Computed values

Compound & Space group & Theory & Mean spins by Hirshfeld partitioning (Cr) [μB] \\
\hline
MgCrNi6 & P4/mmm & DFT (r2SCAN) & 2.34 \\